HSE06 hybrid DFT predicts that a Li-on-Sr substitution (LiSr) in cubic TiSrO3 has a nearest-neighbor Li-O distance (charge state +1) of 1.99 angstrom, an off-centre displacement of the Li atom at charge +1 of 0.74 angstrom, a nearest-neighbor Li-O distance (charge state -1) of 2.09 angstrom and an off-centre displacement of the Li atom at charge -1 of 1.06 angstrom. HSE06 hybrid DFT gives a Li-on-Si substitution (LiSi) in sinoite (Si2ON2) a nearest-neighbor Li-O distance (charge state -2) of 1.73 angstrom, an off-centre displacement of the Li atom at charge -2 of 0.20 angstrom, a nearest-neighbor Li-O distance (charge state -3) of 1.78 angstrom and an off-centre displacement of the Li atom at charge -3 of 0.12 angstrom. r2SCAN meta-GGA predicts that Li on Zn's site in ZnInGaO4 [R3m] (remark: this charge state isn't settled) has a nearest-neighbor Li-O distance (charge state +2) of 1.89 angstrom, an off-centre displacement of the Li atom at charge +2 of 0.47 angstrom, a nearest-neighbor Li-O distance (charge state 0) of 1.93 angstrom and an off-centre displacement of the Li atom at charge 0 of 0.22 angstrom. DD-RSH-CAM predicts that a Li-on-Sn substitution (LiSn) in romarchite (SnO) has a nearest-neighbor Li-O distance (charge state -1) of 2.01 angstrom and an off-centre displacement of the Li atom at charge -1 of 0.71 angstrom. r2SCAN meta-GGA gives a Li-on-Ga substitution (LiGa) in monoclinic Ga2O3 (at the 4i position with 4 O nearest neighbours at 1.85 Å on average) a nearest-neighbor Li-O distance (charge state -1) of 1.85 angstrom, an off-centre displacement of the Li atom at charge -1 of 0.09 angstrom, a nearest-neighbor Li-O distance (charge state -2) of 1.86 angstrom and an off-centre displacement of the Li atom at charge -2 of 0.01 angstrom.